| compound | case | method | remark | HR factor, q = -1, starting at the q = 0 geometry |
|---|---|---|---|---|
| low quartz (silica) | $\mathrm{Pt_{i}}$ defect, total magnetic moment 0 μB for q = 0 and 1 μB for q = -1 | HISS | one charge is never the lowest (negative U); one vibration describes it poorly; from an extrapolated curve; such values missed their lab check | 170 |